Computed values

HfSnS2Se2, sheet; HSEsol; calculated band gap: 0.21 eV
TiSiC2 in Cm, +1.2% biaxial strain in the (001) plane; DFT-r2SCAN; calculated band gap: 1.18 eV
AlGa3B4N4P4 in P-6m2, ε_biax = +3% in the (0001) plane, all other strains zero; PBE+D3(BJ); calculated band gap: 0.24 eV
magnesium zinc oxide (Mg3ZnO4) in Pmm2; HSE06@PBE; calculated band gap: 3.66 eV
intermetallic TiMoAl2 in P3m1; DFT-PBE; calculated band gap: 0.00 eV
Sc2YGaSiO8 in Cm; DFT-r2SCAN; calculated band gap: 3.95 eV
SnCdO2 in P4mm; DFT-HSE06; calculated band gap: 1.16 eV
ReNbS2Te2, ultrathin sheet, biaxially strained in plane by +1.2%; DFT-PBE; calculated band gap: 0.67 eV
ReMoTe4 in P-6m2; DFT (LDA); calculated band gap: 0.00 eV
CrW3CN3 in P3m1; DFT-PBE; calculated band gap: 0.00 eV
Ga2AlBN4 in Pm, using the In2AlBN4 cell parameters; DFT-PBEsol; calculated band gap: 1.50 eV
Cd3Zn3STe5 in Cm, ε_biax = -1.5% in the (001) plane; HSE06@PBE; calculated band gap: 1.43 eV
3C-SiC in F-43m, under 10 GPa; GW (G0W0 from PBE); calculated band gap: 2.21 eV [observed: SiC (3C, F-43m) at ambient pressure: band gap = 2.2 eV (bulk)]
Hf2V2WMo in C2/m; DFT-r2SCAN; calculated band gap: 0.00 eV
Al3Ga2As3Sb2 in R3m; HSEsol; calculated band gap: 0.51 eV
yttrium scandium gallium nitride (Y2Sc5GaN8) in P4/mmm, ε_biax = +1% in the (001) plane; DFT-HSE06; calculated band gap: 1.14 eV